Calculations on Sc8Sn2Se3S3 [C2/m] with DFT-LDA (remark: doubtful: it includes the strain energy of another functional's geometry) yield a mixing enthalpy with respect to Cmmm Sc4SnSe3 and Cmmm Sc4SnS3 of 17.36 meV/atom.